We ran r²SCAN on S in place of Al at the Σ = 9 (221) symmetric tilt grain boundary (tilt axis [1-10]) in CsCl-type RuAl (substituting for Al 1.7 Å from the boundary plane, one solute atom per 0.80 nm²) (remark: not checked against measurements) and found that its E_seg relative to a substitutional site in bulk RuAl (negative if bound) is 0.09 eV.